DFT results

Compound; System; Functional; Remark; Result
CH3N adsorbed on the Al/Rh termination of RhAl(110); -; RPBE//rev-vdW-DF2; the same calculation in rev-vdW-DF2 missed its lab check; energy of formation from CH4(g), NH3(g) and H2(g) 1.44 eV
CH3CH2CH2CH2 on the Ni/Si-terminated NiSi(010) surface (b < a < c setting); -; r2SCAN+rVV10//rev-vdW-DF2; the same calculation in rev-vdW-DF2 missed its lab check; ΔE_form (ref. CH4(g) and H2(g)) 1.53 eV
superlattice built from repeated rutile TiO2/ZrO2 (110) bilayers; (m, n) = (2, 2) cation layers, stress σ = 0, SG P-1, ideal rutile basis, a ≤ b; PBEsol on r2SCAN+rVV10 geometries; not checked against measurements; "⟨Z*aa⟩ of Ti 5.06 e; ⟨Z*bb⟩ of Ti 4.95 e; site-averaged BEC of Ti along c 6.59 e; ⟨Z*aa⟩ of Zr 5.88 e; ⟨Z*bb⟩ of Zr 5.94 e; site-averaged BEC of Zr along c 6.45 e"
gas-phase reaction SnF → Sn + F; -; a collision-limit estimate on r2SCAN-D4//PBE0-D3(BJ); "not checked against measurements; spin-orbit coupling is treated only roughly"; "log10 of the upper limit to the high-pressure-limit rate constant (s⁻¹) at 200 °C -37.5; log10 of the upper limit to the high-pressure-limit rate constant (s⁻¹) at 300 °C -28.5; log10 of the upper limit to the high-pressure-limit rate constant (s⁻¹) at 400 °C -22.1"